Crystal, Space group, System, Method, Remark, Result
NbIrSi, No. 62, "(100) surface plane, t_film = 9.6 Å", PBEsol, -, work function 4.87 eV
rutile VO2, P42/mnm, "(001) surface, 7.1 Å film", optB86b-vdW+U, doubtful, VBM depth below vacuum 5.54 eV
rock-salt InN, Fm-3m, "Hf substituting for In, 1 in 16", PBE, -, mean density of states in a window of roughly ±0.4 eV centred on E_F 0.058 states/eV per atom
MgCd3Zn2O6, No. 8, -, MACE-MPA-0 (machine-learned potential), -, heat of formation -1.47 eV per atom
Cu3Ni3Se5S, No. 156, -, PBEsol, -, heat of formation -0.16 eV per atom
Cd4Se3S, No. 215, -, PBEsol+D3(BJ), -, highest Gamma-point phonon wavenumber of the calculated cell 272.4 cm-1; alloy formation enthalpy from the F-43m parent compounds CdSe and CdS 3.713 meV per atom
LiOH, P4/nmm, "sheet, 2 layers", HSE06@PBE, -, conduction band minimum below the vacuum level 0.86 eV
Ge3Sn2Si3, No. 8, -, PET-MAD-S 1.6 (machine-learned potential), -, polycrystalline shear modulus in the Voigt-Reuss-Hill approximation 30.75 GPa; E_Hill 78.82 GPa; highest Gamma-point phonon wavenumber of the calculated cell 450.8 cm-1; alloy formation enthalpy from the Cm parent compounds Ge3Si5 and Ge3Sn5 47.32 meV per atom